RPBE//rev-vdW-DF2 gives BI3 adsorbed on Mo(110) precovered with 23.2 B per nm² (1.12 nm² cell) (remark: the same calculation in rev-vdW-DF2 missed its lab check on clean surfaces; an adsorbed state may be short-lived) a binding energy to the surface (negative if bound) of -0.19 eV.
HSE06 on r2SCAN geometries gives an O atom (bonded to 3 Ga; 3.68 Å from the defect) at an O vacancy holding one H (charge -1; as H on metal; the missing O was bonded to 1 In, 2 Ga and 1 Zn; nearest metals Ga at 1.8 Å, In at 2.0 Å, In at 2.2 Å, Zn at 2.5 Å and In at 3.2 Å) in amorphous InGaZnO_x (In/Ga/Zn molar ratio 1/2/1) (remark: such values missed their lab check; a learned potential made the glass; the structure isn't a minimum in HSE06; metals trap two of the electrons, and in HSE06 such forms are almost never as stable as charge +1) a nuclear quadrupole coupling constant C_Q of ¹⁷O of 5.60 MHz.
r2SCAN+rVV10 gives vacancy-compensated In-doped Pca2₁ HfO<sub>2</sub>, In on 6.25% of cation sites and vacancies on 1.56% of O sites ((001) epitaxial film, +2% biaxial strain, alloy modeled by one Hf<sub>30</sub>In<sub>2</sub>O<sub>63</sub> SQS) (remark: not checked against measurements) a mean static dielectric constant at fixed strain of 22.8, a static dielectric constant normal to the film at fixed strain of 23.4, a mean electronic dielectric constant of 4.68, a static k value along the long a-axis at fixed strain of 19.6, a static relative permittivity ε<sub>r</sub> along the b axis at constant strain of 25.4 and a static dielectric constant along the polar c axis at fixed strain of 23.4.
DFT (r2SCAN) predicts that polar orthorhombic HfO<sub>2</sub> (space group Pca2₁) ((001)-oriented layer strained biaxially by -1%, whole-crystal polarization flip by way of the tetragonal polymorph) (remark: the same calculation in r2SCAN+rVV10 missed its lab check; real films switch at far lower fields) has an intrinsic coercive field for forward switching, from the steepest slope of the energy path of 20.0 MV/cm and an intrinsic switching field from the maximum slope of the energy path, backward of 19.7 MV/cm.
ωB97M-V/C-PCM//B3LYP-D4 predicts that the aqueous cleavage of the Si-O bond of SiF3-OPO(OH)2 (a cluster model of phosphosilicate glass) by water (helped by H3PO4) (associative pathway, 3 additional explicit waters, etchant concentration 1 mol/L) (remark: this method missed its lab check) has a Gibbs energy ΔG of the post-reactive complex relative to the reactants at infinite separation (25 °C) of -17.0 kJ/mol.
r2SCAN+rVV10 gives the band of the Si-H stretch of SiH bonded to four Si (one mode per cell) at the reacting site after the step SnH4(g) → SnH3* + H* (at an adatom and the nearest rest atom (bare Si and bare Si)) on clean Si(111)-2×2 with adatoms (1.5 nm² supercell) (remark: the product may have lower forms) a harm. freq. of 2119 cm^-1, a band position with Morse anharmonic correction of 2035 cm^-1 and a harmonic freq. (deuterated, H → D) of 1525 cm^-1.
r2SCAN with spin–orbit coupling + Boltzmann transport with a constant relaxation time predicts that orthorhombic SrPdIn<sub>4</sub> in Cmcm (r²SCAN geometry, a < c < b setting) (remark: the same calculation in r2SCAN missed its lab check on Hall coefficients for a constant mean free path; a component's sign depends on the scattering that is assumed) has a low-field Hall coefficient R<sub>0</sub> for H ∥ a at T = 295 K of -0.453 ×10⁻¹⁰ m³/C, an ordinary low-field Hall coefficient R<sub>H</sub> for B ∥ b at 295 K (negative for electrons) of 0.095 ×10⁻¹⁰ m³/C, a low-field ordinary Hall coefficient R<sub>H</sub> at 295 K for B ∥ c of 1.76 ×10⁻¹⁰ m³/C and an ordinary ⟨R<sub>H</sub>⟩ (295 K, B → 0, orientation average) of 0.469 ×10⁻¹⁰ m³/C.
DFT-PBEsol predicts that the band of the bend of NH bonded to two Si (3 modes per cell) at the reacting site before the step N-H* + Hf(OMe)4 → N-Hf(OMe)3* + MeOH on β-Si<sub>3</sub>N<sub>4</sub>(0001) surface terminated with 6.0 NH<sub>2</sub> and 6.0 NH per nm² (1.5 nm² supercell) (remark: such values missed their lab check in r2SCAN+rVV10) has an intensity-weighted harmonic frequency ΣI_iω_i/ΣI_i of 1188 cm^-1.
DFT (r2SCAN) gives a Zn atom (bonded to 5 O; 2.59 Å from the defect) at interstitial H (charge +1; as a hydroxyl; nearest metals Ga at 2.4 Å, Zn at 2.6 Å, Zn at 2.8 Å, Ga at 2.8 Å and In at 3.0 Å) in amorphous InGaZnO_x (In/Ga/Zn molar ratio 1/1/2) (remark: not checked against measurements; a learned potential made the glass; without the cell's charged background, about 0.2 eV higher per unit of positive charge; with the core hole its sign may differ) a Zn 1s XPS binding energy shift (initial-state approximation) referenced to the mean of all Zn sites in the defect-free film of 0.07 eV and a Zn 1s BE shift (initial state only, same atom, defective minus pristine) of 0.30 eV.
CCSD(T)//ωB97X-D3(BJ) predicts that the gas-phase bond fission of InCl<sub>2</sub>(NH<sub>3</sub>) yielding InCl(NH<sub>3</sub>) + Cl (remark: not checked against measurements) has a 0 K bond dissociation energy of 2.24 eV.
r2SCAN+rVV10 predicts that an unsupported 6-cation-layer ZrO<sub>2</sub> (100) slab cleaved from the monoclinic P21/c phase (each face with 2 extra O in peroxide form per 28 Å² surface cell) (remark: not checked against measurements; the k-mesh can miss a band edge) has an IP (average of both sides) of 7.92 eV, an E<sub>ea</sub> averaged over the two sides of 4.85 eV and a calculated energy band gap (counting any surface states) of 3.07 eV.
r2SCAN+rVV10 predicts that the reaction Si-N + HBr → Si-Br + H-N of one molecule with one Si-N bond in a-SiCN:H with 39 at.% H (modeled as Si<sub>36</sub>N<sub>22</sub>C<sub>28</sub>H<sub>54</sub>) (at one 1.76 Å bond picked for a low transition state, with the attacked Si bonded to 1 H, 1 N and 2 C, and the leaving N to 3 Si at angles of 112° and 128° to the bond, at the transition state) (remark: the glass is a bond-switching model; a higher saddle may lie on the way) has a Bader charge on the attacked Si atom of 2.65 e, a Bader charge on the leaving N atom of -2.03 e, a Bader charge on the Br atom of the molecule of -0.64 e and a Bader charge on the transferred H atom of 0.47 e.
a mean-field microkinetic model on rev-vdW-DF2 (worse than guessing on published processes) gives thermal ALD of Ru on Ru(10-15) from Ru(EtCp)2, then HCOOH (doses: 10 Pa for 2 s then 100 Pa for 10 s, with 5 s purges) (remark: this model missed its lab check; every site acts as a step edge in the model; the precursor already loosens a ligand as it lands; the model has no sink for the precursor's carbon, so any that stays limits growth; self-limited growth) a net growth per cycle (GPC) of Ru at 400 °C of 1.3 atoms/nm².
DFT (r2SCAN) predicts that an O atom (bonded to 3 Zn; 3.92 Å from the defect) at interstitial H (charge -1; as a hydroxyl; nearest metals Zn at 2.3 Å, Zn at 2.4 Å, In at 2.5 Å, In at 2.7 Å and In at 3.3 Å) in amorphous InGaZnO_x (In/Ga/Zn molar ratio 2/1/2) (remark: not checked against measurements; a learned potential made the glass; metals trap two of the electrons, and in HSE06 such forms are almost never as stable as charge +1; includes a lasting rearrangement of the glass; without the cell's charged background, about 0.2 eV higher per unit of positive charge; with the core hole its sign may differ) has an O 1s XPS binding energy shift (initial-state approximation) referenced to the mean of all O sites in the defect-free film of -0.58 eV and an O 1s BE shift (initial state only, same atom, defective minus pristine) of -0.06 eV.
r2SCAN+rVV10 gives SiMe4 adsorbed on bare Rh(111) (coverage 1.01 per nm², intact) (remark: this method missed its lab check) a ΔE<sub>ads</sub> (negative means binding) of -0.65 eV.
PBEsol on HSE06 geometries gives C on Si's site next to C on Si's site in alpha-quartz SiO2 in P3221 (charge +1, spin 1/2, about C1 symmetry, nucleus: Si with 4 O at 1.60 to 1.66 Å, 1.66 Å from the atom with the most spin) (remark: the isotropic part lacks core polarization) a ²⁹Si isotropic hyperfine coupling constant of 40.4 MHz and a b(²⁹Si) (A∥ = a + 2b) of -0.82 MHz.